Computed values

- L10 FeNi: PBEsol theoretical density 8.840 g/cm^3, mean nearest-neighbour distance 2.467 Å, mean separation ⟨d⟩ between nickel and its 12 closest neighbors 2.478 Å, mean separation ⟨d⟩ between iron and its 12 closest neighbors 2.478 Å [measured: FeNi (tetrataenite, P4/mmm): density = 8.275 g/cm³ (calculated from cell)]
- tetragonal HfTi₃P₂ (space group I4mm): SevenNet-0 (machine-learned potential) elastic stiffness c44 60.46 GPa, Voigt-Reuss-Hill Poisson ratio ν_VRH 0.317, polycrystalline longitudinal elastic wave velocity vl 5.797 km s⁻¹, transverse wave speed cT in a polycrystalline solid 3.000 km s⁻¹, Debye temperature from elastic constants 401.6 K
- hexagonal Ca₃AuIn₃Si₂ (space group P6̄2m): MS2 (remark: doubtful: it includes the strain energy of another functional's geometry) ΔEf -0.49 eV per atom
- rhombohedral SrZrPI(112̄0) surface (space group R3m), 4.0 Å film: v2-sregTM mean density of states in a window of roughly ±0.2 eV centred on EF 1.034 states/eV per atom
- monoclinic Ga₂S₃(010) surface (space group Cm), 7.3 Å film: WC (remark: doubtful: it includes the strain energy of another functional's geometry) surface energy 0.39 J/m²
- D03 Fe₃Si, lead-for-iron substitution (next to 4 Fe and 4 Si), 1 in 24: r2SCAN substitutional energy 3.69 eV
- Cs5AuBr4 (space group I4/mmm), (110) surface, 14.4 Å film: PBEsol theoretical smallest direct gap 2.960 eV
- tetragonal Ti₂Au₂AlTl (space group P4̄m2): r2SCAN bulk modulus B 121 GPa
- tetragonal LaAg₂Sn₂(100) surface (space group I4/mmm), 4.5 Å film: PBEsol electron work function 4.08 eV
- trigonal Ti₃VAl₂C₂ (space group P3̄m1), phosphorus-for-carbon substitution (site 3 of 3), 25% P: HISS mean density of states in a window of roughly ±0.4 eV centred on EF 0.321 states/eV per atom
- monoclinic CoNi₂Sn₄(001) surface (space group C2/m), 10.0 Å film: HSEsol+SOC mean density of states in a window of roughly ±0.2 eV centred on EF 0.333 states/eV per atom
- TiSn3S2Se6 (space group P3m1), neutral Ti-on-Sn antisite (site 2 of 3), 36-atom cell, from the pure elements: GAM (remark: doubtful: it includes the strain energy of another functional's geometry) ΔEf -1.25 eV
- orthorhombic IrPt₂CuAl₈ (space group C222): PBEsol mean density of states in a window of roughly ±0.4 eV centred on EF 0.412 states/eV per atom
- triclinic MnAs₂F₁₂ (space group P1̄): HSEsol largest local spin magnetic moment μ_spin 4.472 μB
- NiAg8 (space group I4/mmm), neutral H interstitial, 27-atom cell: PBEsol+DMFT max. long-lived d moment (PM state) 0.456 μB, max. instantaneous d moment 0.985 μB
- monoclinic Ta₂PdSe₆ (space group C2/m), neutral palladium vacancy, 45-atom cell: r2SCAN-L mean density of states in a window of roughly ±0.4 eV centred on EF 0.269 states/eV per atom
- tetragonal YRh₂Ga₂ (space group P4/nmm): BEEF-vdW (remark: doubtful: it includes the strain energy of another functional's geometry) ΔEf -0.77 eV per atom
- Ca2Cu2Ga, (100) film, about 8 Å thick, with Mg for the outermost Ca: r2SCAN mean density of states in a window of roughly ±0.2 eV centred on EF 0.425 states/eV per atom
- trigonal LiZrSe₂(112̄0) surface (space group P3̄m1), 11.0 Å film: mBEEF mean density of states in a window of roughly ±0.2 eV centred on EF 0.354 states/eV per atom
- orthorhombic Ba₂MnN₄ (space group Fmmm): N12 (remark: doubtful) magnetic moment per atom 0.13 Bohr magnetons per atom
- RhSn2 (space group I4/mcm), As substituting for Sn, 1 in 16: PBEsol+DMFT max. long-lived d moment (PM state) 0.050 μB, max. instantaneous d moment 1.165 μB
- monoclinic La₆PSb₅ (space group C2/m): AM05 mean density of states in a window of roughly ±0.4 eV centred on EF 0.221 states/eV per atom
- Ag2ZnF5 (space group Cmcm), (001) surface, 15.9 Å film: r2SCAN mean density of states in a window of roughly ±0.2 eV centred on EF 0.573 states/eV per atom
- monoclinic V₆Pd₃NiAg₂ (space group C2/m): LDA mean density of states in a window of roughly ±0.4 eV centred on EF 1.073 states/eV per atom
- tetragonal La₃AuZn₂(110) surface (space group P4/mmm), 10.5 Å film: HISS electron work function 2.97 eV
- monoclinic Cd₃MgS₂Se₂ (space group C2/m): PET-OMat-S (machine-learned potential) atomic volume 21.6 Å3/atom
- LaTa2Fe3 (space group P4/mmm), (110) surface, 4.3 Å film: optPBE-vdW electron work function 3.58 eV
- Sc4BBrCl4 (space group C2/m), (010) surface, 7.1 Å film: HSEsol ionization potential 2.67 eV
- tetragonal PtCu₂(001) surface (space group I4₁/amd), 5.6 Å film: r2SCAN mean nearest-neighbour distance 2.579 Å, slab thickness between the outermost nuclei 3.615 Å, shortest interatomic distance 2.574 Å
- Sc2V2O7 (space group C2/m), (010) surface, 4.4 Å film: HSE06 surface energy 1.38 J/m²
- rhombohedral Sc₆AlN₇ (space group R3̄), neutral scandium vacancy, 28-atom cell: HSE06 theoretical largest gap near EF 1.633 eV, theoretical energy gap between occupied and unoccupied states 0.000 eV
- orthorhombic Sc₂SiGeO₇ (space group Imma): r2SCAN strong-absorption onset (α = 10 μm⁻¹) 5.156 eV, optical reflectance for 589 nm light 12.49 %, refractive index at a wavelength of 589 nm 2.093, extinction coefficient k at 589 nm 0.000, refractive index at a wavelength of 193 nm 2.458, extinction coefficient k at 193 nm 1.006